Simulation summary

Calculations on YZnTlC2 (P-4m2) with rev-vdW-DF2 yield an energy of formation of 0.84 eV per atom.

With DFT (r2SCAN), we obtain for HfZrTa3NbC6 (Cm) (+1.5% uniaxial strain along [001]) a volume of 11.7 Å³ per atom.

With DFT-PBE, we obtain for LiFeHf₂O₆ (R3, rhombohedral) a largest spin moment on one atom of 3.785 μB.

Calculations on CuAl₇ (C2/m, monoclinic) (-2.4% biaxial strain in the (001) plane) with DFT (LDA) yield a computed band gap of 0.00 eV.

With rSCAN, we obtain for WReTe₄ (P6̄m2, hexagonal) (at 1 GPa) a computed band gap of 0.00 eV.

With DFT-PBE, we obtain for ZrMoN2 (P-3m1) a mean Fermi velocity of 3.319 10⁵ m/s.

With GFN1-xTB (tight binding), we obtain for In₃PAs₂ (Imm2, orthorhombic) an elastic Debye temperature of 201.7 K.

With DFT-PBEsol, we obtain for CoMnNi (P3m1, trigonal) (on the lattice of CoPtNi) (remark: doubtful) a net moment of 1.81 μB per atom.